Calculated properties

Calculations on baddeleyite (ZrO2) with DFT (LDA) yield an effective mass of electrons of 1.34 m_e.
Calculations on InPb2NbO6 (P4/mmm, tetragonal) with DFT-PBEsol (remark: doubtful) yield an effective mass of electrons of 0.44 m_e.
Calculations on CdAl4O7 (C2/c, monoclinic) (uniaxial strain ∥ [100]: +2.4%) with WC yield an effective mass of electrons of 0.40 m_e.
With vdW-DF-C09, we obtain for ordered Cd0.5Zn0.5S (P3m1, trigonal) (biaxial ε_∥ = +2%, (10-10) plane) an effective mass of electrons of 0.14 m_e.